{"compound": "monoclinic Ga7P6As", "space_group": "No. 8", "system": "antimony atom occupying a phosphorus lattice site (SbP) (site 1 of 6), 1 in 12", "method": "HSE06", "remark": "doubtful: it includes the strain energy of another functional's geometry", "ΔE_sub [eV]": 0.9}